DFT results

## wurtzite GaN (space group P63mc), vacancy of Ga next to interstitial F, charge -1, spin 1/2, about C1 symmetry, nucleus: N with 3 Ga at 1.91 to 1.93 Å, with the most spin
PBEsol on HSE06 geometries results
isotropic ¹⁴N hfcc: 22.4 MHz
¹⁴N anisotropic hyperfine constant b (A∥ = a + 2b): 27.9 MHz
¹⁴N nuclear quadrupole coupling constant: 1.99 MHz
N↑ − N↓ in the atom's Voronoi cell: 0.603 electrons

## the gas-phase dissociative ionization e⁻ + BCl(NH3) → B(NH3)⁺ + Cl + 2 e⁻
CCSD(T)//ωB97X-D3(BJ) results
remark: not checked against measurements
thermodynamic threshold energy at 0 K: 10.68 eV

## intermediate formed when SiH2Cl2 oxidatively adds to Ru(CH2CHCHCH2)(CO)2 in the gas phase to afford RuH(CH2CHCHCH2)(SiHCl2)(CO)2, singlet, both breaking and forming bonds present
ωB97X-D3(BJ) results
d(Si–H) for the bond broken by the reaction: 1.96 Å
Mayer bond order (MBO) of the Si–H bond cleaved during the reaction: 0.28
Ru-Si bond distance (bond that forms during the reaction): 2.35 Å
MBO of the Ru–Si bond that forms in the reaction: 0.80
Ru-H bond distance (bond that forms during the reaction): 1.63 Å
MBO of the Ru–H bond that forms in the reaction: 0.61

## one Pd atom on suspended graphene with a V2 defect whose 4 dangling-bond atoms are exchanged alternately for N and O
r2SCAN+rVV10 results
remark: this method missed its lab check; may not be converged
ETS − E_free atom for penetration through the sheet: -1.58 eV
transition-state energy for passing through the sheet, relative to bulk Pd: 2.86 eV
energy at the top of the pass-through path measured from the adatom state on the pristine monolayer: -0.06 eV

## C11b WSi2(110) / 4 atomic planes of bcc Ta(110) / C11b WSi2(110) junction, films in order from the bottom, supercell of 3/7/3 surface cells, strained ≤ 1.9% to match, close-packed rows of each film at 6° then 6° to those of the film below
PBEsol results
remark: the same calculation in r2SCAN missed its lab check; an idealized interface
work of adhesion Wad between the Ta layer and the top WSi2 layer: 4.77 J m-2

## hydroxylated monoclinic HfO2(-111) surface (2.3 terminal OH/nm², 2.3 bridging OH/nm²), surface Hf atom (bonded to 7 O; 1.5 Å below the adsorbate-free surface's top heavy atom) beside intact adsorbed SF6, coverage = 0.76/nm2
r2SCAN ΔSCF on r2SCAN+rVV10 geometries results
remark: its lab check passed, but had no case like this; less sure for a transition metal in a compound
Hf 4f7/2 core-level shift with respect to the substrate line: 0.32 eV
Hf 4f7/2 CLS in the initial-state approximation, relative to the substrate peak: 0.18 eV
final-state component of the Hf 4f7/2 CLS (referenced to the substrate line): 0.14 eV

## wurtzite aluminum nitride (space group P6_3mc), C_N, μ_tot(q = +1) = 2 μB, μ_tot(q = 0) = 1 μB
r2SCAN results
remark: such energies were too low in their lab check
Eem for electron capture at q = +1 (vertical, if radiative): 3.97 eV
E_abs for hole photoemission to the valence band from q = +1 (vertical): 0.94 eV

## gaseous MoSF2, name: difluorosulfidomolybdenum
ωB97M-V without VV10//ωB97X-D3(BJ) results
remark: not checked against measurements
rotationally averaged electronic polarisability in the static limit: 8.71 Å3